DFT results

At the PBEsol level, TiCo<sub>3</sub> (100) (I4/mmm) (5.3 Å film) shows a surface energy per unit area of 2.84 J/m2.

According to MACE-MPA-0 (machine-learned potential), the (110) surface of CoPt3 (Pmmm) (4.4 Å film) has a surface energy per unit area of 1.73 J/m2.

At the r2SCAN level, Mg<sub>4</sub>AgIn<sub>5</sub> (110) (P4/mmm) (4.5 Å film) shows a surface energy per unit area of 0.65 J/m2.

According to PBEsol, LaTa<sub>2</sub>Ru<sub>3</sub> (110) (P4/mmm) (4.4 Å film) has a surface energy per unit area of 1.95 J/m2.

According to LDA, LiBa<sub>2</sub>CuP<sub>2</sub> (11-20) (P-6m2) (6.4 Å film) (remark: doubtful: it includes the strain energy of another functional's geometry) has a surface energy per unit area of 0.85 J/m2.

According to PET-OMAD-S (machine-learned potential), the (11-20) surface of Mg2CdZnSe4 (P3m1) (8.3 Å film) has a surface energy per unit area of 0.36 J/m2.

At the LDA level, Ca<sub>2</sub>BiS (11-20) (R-3m) (4.0 Å film) (remark: doubtful: it includes the strain energy of another functional's geometry) shows a surface energy per unit area of 0.72 J/m2.

At the r2SCAN level, SrMgAu<sub>2</sub>Ga<sub>2</sub> (10-10) (P-3m1) (3.9 Å film) shows a surface energy per unit area of 1.06 J/m2.

At the BEEF-vdW level, FrCdP (101) (P4/nmm) (8.0 Å film) shows a surface energy per unit area of 0.38 J/m2.

According to r²SCAN+D3(BJ)-ATM, FrSeO<sub>2</sub>F (010) (P2<sub>1</sub>/m) (13.2 Å film) has a surface energy per unit area of 0.26 J/m2.

At the HSE06 level, CdSnGe<sub>2</sub>O<sub>6</sub> (001) (C2/c) (10.5 Å film) (remark: doubtful: it includes the strain energy of another functional's geometry) shows a surface energy per unit area of 0.42 J/m2.

According to WC, ZrGeO<sub>4</sub> (010) (P2<sub>1</sub>/c) (4.7 Å film) (remark: doubtful: it includes the strain energy of another functional's geometry) has a surface energy per unit area of 1.09 J/m2.